Simulation summary

We ran r2SCAN meta-GGA on Pd3Ag2 [P4/mmm, no. 123] (+2% equibiaxial strain in (001), other strain components zero) and found that its computed band gap is 0.00 eV.
We ran HSE06@PBE on LuF3 [Pm-3m, no. 221] (+2.4% strain along [001], no Poisson relaxation) and found that its computed band gap is 9.11 eV.
When Mg3LuAl2N3O3 [C2/m, no. 12] is calculated with r2SCAN+D3(BJ), the computed band gap is 3.19 eV.
We ran rMGGAC on cubic CaSiO3 perovskite [Pm-3m, no. 221] ([001] axis strained uniaxially by -4.5%) and found that its computed band gap is 5.57 eV.
When SnBr2 [Pnma, no. 62] ([001] axis strained uniaxially by +1.5%) is calculated with HSE06 hybrid DFT, the computed band gap is 3.14 eV. Experimentally, unstrained SnBr2 (Pnma) has a band gap of 3.4 eV.
We ran HSE12 on Sn3MoSe2Te6 [P3m1, no. 156] and found that its computed band gap is 0.00 eV.
We ran HSE06 hybrid DFT on LiLaNiSi [F-43m, no. 216] and found that its computed band gap is 0.79 eV.
We ran DFT (PBEsol) on CaCoNiSn2 [I-4m2, no. 119] and found that its computed band gap is 0.00 eV.
We ran r2SCAN+rVV10 on CoSCl [C2/m, no. 12] and found that its computed band gap is 1.14 eV.
When WNb2S3Se3 [P3m1, no. 156] is calculated with r2SCAN+D3(BJ), the computed band gap is 0.00 eV.
We ran DFT (PBEsol) on Lu2NiO4 [Fmmm, no. 69] and found that its computed band gap is 0.18 eV.
We ran r2SCAN-L on CaCrF6 [R-3, no. 148] and found that its computed band gap is 0.39 eV.